Simulation summary

| formula | symmetry | case | functional | remark | result |
|---|---|---|---|---|---|
| Cd3ZnS4 | P-43m | +1.5% shear deformation between [001] and [110] | GGA-PBEsol | without LO-TO splitting | maximum zone-center phonon frequency (no LO-TO splitting) 298 1/cm |
| MgZnRh4O8 | F-43m | - | GGA-PBE | - | calculated smallest direct gap 0.816 eV |